Simulation summary

Compound & Space group & Case & Theory & Remark & Result \\
\hline
SiH4 adsorbed on bare C54-TiSi2(001) & - & coverage 0.64 per nm², intact & rev-vdW-DF2 & the thin slab distorts; the surface is metastable, as it has a lower form & shortest bond from adsorbate Si to surface Ti 2.66 Å \\
Si segregated at the Σ9 (114)[1$\bar{1}$0] symmetric tilt grain boundary in fcc Rh & - & area per solute atom of 1.23 nm² & DFT (PBEsol) & only its sign in r2SCAN was checked against measurements; the fracture surfaces are metastable & Rice-Wang change in the work of separation per solute atom (negative if embrittling) (solute left where the cleavage finds it) -0.49 eV \\
zircon-type HfO$_4$Si & - & Mg$_\text{Hf}$ center & DFT (r2SCAN) & this charge state isn't settled & distance from the Mg atom to its nearest neighbour, O (charge +1) 1.87 Å; displacement of the Mg atom from the lattice site (charge +1) 0.38 Å \\
reduction half-cell [Au(OH)$_2$(H$_2$O)$_2$]⁺ + 2 e⁻ ⇌ [Au(OH)$_2$]⁻ + 2 H$_2$O (aqueous) & - & - & DLPNO-CCSD(T)/CBS//B3LYP-D4 plus ωB97M-V/SMD solvation with no outer waters and a literature proton hydration energy & the same calculation in ωB97M-V/SMD missed its lab check; the method's mean absolute error on like measurements is 0.29 V & standard reduction potential vs SHE 1.17 V \\
diamond cubic Si & - & Mn$_\text{Si}$ center & DD-RSH-CAM & - & distance from the Mn atom to its nearest neighbour, Si (charge +1) 2.52 Å; displacement of the Mn atom from the lattice site (charge +1) 0.10 Å; distance from the Mn atom to its nearest neighbour, Si (charge 0) 2.48 Å; displacement of the Mn atom from the lattice site (charge 0) 0.03 Å; distance from the Mn atom to its nearest neighbour, Si (charge -1) 2.45 Å; displacement of the Mn atom from the lattice site (charge -1) 0.04 Å \\
adsorbed layer of SiH$_3$ on Si-terminated NbSi$_2$(10$\bar{1}$2) & - & supercell area of 1.53 nm² & r2SCAN+rVV10//rev-vdW-DF2 & not checked against measurements & mean formation energy per adsorbate (0.7 per nm², against SiH4(g) and H2(g)) -1.04 eV; mean formation energy per adsorbate (2.6 per nm², against SiH4(g) and H2(g)) -1.03 eV; mean formation energy per adsorbate (3.9 per nm², against SiH4(g) and H2(g)) -0.95 eV; mean formation energy per adsorbate (5.2 per nm², against SiH4(g) and H2(g)) -0.89 eV; mean formation energy per adsorbate (6.5 per nm², against SiH4(g) and H2(g)) -0.72 eV; mean formation energy per adsorbate (7.8 per nm², against SiH4(g) and H2(g)) -0.59 eV \\
quartz (O$_2$Si) & P3$_2$21, No. 154 & V$_\text{O}$ center, spin state with total moment 0 μB for defect charge +2 and 1 μB for defect charge +1 & DFT (r2SCAN) & one charge is never the lowest (negative U); such energies were too low in their lab check & vertical emission energy if radiative (electron capture at charge +2) 1.53 eV; vertical photoionization energy (electron release from charge +1) 6.45 eV; vertical emission energy if radiative (hole capture at charge +1) 0.15 eV; vertical photoionization energy (hole release from charge +2) 5.08 eV \\
gaseous NiCpH⁻ & - & doublet, anion of: (cyclopentadienyl)hydridonickel & ωB97X-D3(BJ) & - & zero-point energy 2.364 eV \\
the gas-phase dissociation Mo(PhEt)(CO)2⁺ → Mo(PhEt)(CO) + CO⁺ & - & PhEt: ethylbenzene & ωB97M-V//ωB97X-D3(BJ) & not checked against measurements & dissociation energy at 0 K 9.61 eV \\
monoclinic HfO$_2$ & - & Li$_\text{i}$ center, defect charge +1, conc. 1E20 cm-3, w/o free-carrier scattering, directional avg. & r2SCAN + T-matrix and Boltzmann transport & this method missed its lab check on dopants that give free carriers; the defect's scattering is probably a little low; the host's anharmonic force constants fit less well than usual & lattice thermal conductivity at 300 K (free paths limited by boundaries to 20 nm) 5.00 W/(m K); lattice thermal conductivity at 300 K (free paths limited by boundaries to 100 nm) 7.68 W/(m K); lattice thermal conductivity at 300 K (free paths limited by boundaries to 1000 nm) 10.7 W/(m K) \\
single N-for-O substitution in amorphous-phase InGaZnO$_4$ & - & Fermi level at E$_c$, reference states 1/2 N$_2$ and 1/2 O$_2$, first shell of the O site before defect formation: Ga 1.90 Å, Zn 2.13 Å, In 2.18 Å, In 2.25 Å & DFT (r2SCAN) & a learned potential made the glass; not checked against measurements, and a related check on crystals missed; one site in one model & formation energy (charge +1) 5.54 eV; formation energy (charge -1) 4.05 eV \\
amorphous 2:2:1 indium-gallium-zinc oxide & - & O atom (bonded to 2 In and 1 Ga at 1.81 to 2.50 Å), quenched structure 3, no defects & HSE06 on r2SCAN geometries & such values missed their lab check; a learned potential made the glass & quadrupole coupling C_Q of ¹⁷O 5.78 MHz \\